Calculated properties

DFT (r2SCAN) predicts that the (010) surface of NiGeTe [Pca2_1, #29] (no spin) has a surface energy γ of 0.36 J m-2.
anisotropic Eliashberg theory in PBEsol predicts that SnMo6S8 [R-3] has a Tc obtained by solving the anisotropic Eliashberg equations of 9.6 K. In experiments on it, the superconducting temperature is 14 K (Chevrel, approximate).
Boltzmann equation in r2SCAN+rVV10 gives ZnGa4P4S [R3m, #160] (temperature: 300) an average lattice thermal conductivity at 300 K (r2SCAN+rVV10) of 40.2 W/(m K), a smallest eigenvalue of the κL tensor at 300 K (r2SCAN-BTE) of 34.81 W/(m K), a max-to-min anisotropy ratio of the phonon thermal conductivity at 300 K from r²SCAN BTE calculations of 1.23, a mean fractional phonon linewidth at T = 300 K from r²SCAN Boltzmann transport calculations of 0.77 % and an off-diagonal fraction κOD/κL at 300 K (BTE, r2SCAN) of 0.22 %.
DFT (r2SCAN) gives AlNb3O6 [P6_322, #182] an E_f of -2.72 eV atom⁻¹.